Calculated properties

Ge4Sn2SeTe5 (space group P3m1) was studied in r2SCAN, where its ΔHf equals -0.12 eV atom⁻¹.
NiRhV6 (space group Pm-3) was studied in PET-OMat-S (machine-learned potential), where its ΔHf equals -0.23 eV atom⁻¹.